Simulation summary

formula, functional, stretched Si-Cl bond length in the TS geometry (bond breaking) [Å], "ν_imag of the transition state (magnitude, slab frozen) [cm⁻¹]", transition-state net Bader charge of the adsorbate [e], ZPE correction to the forward barrier [eV]
SiCl2F2* → SiClF2* + Cl* step on the Si-terminated IrSi(011) slab (axes b < a < c), rev-vdW-DF2, 2.14, 133, -0.25, -0.03
the reaction SiClF* → SiF* + Cl* on Si-terminated tetragonal MoSi2(112), rev-vdW-DF2, 2.33, 54, -0.37, -0.02